TiIrRhPb (I-4m2) by hybrid DFT (HSE06) => bulk elastic modulus 212 GPa